1. Cd3Zn3S2Te4 (space group Cm): HSE06 hybrid DFT (remark: without LO-TO splitting) top zone-centre optical mode 276 cm⁻¹